First-principles data

compound  space group  system  theory  computed min. direct gap [eV]
FrSeO2F  P21/m  (010) surface, 13.2 Å film  PBEsol  3.329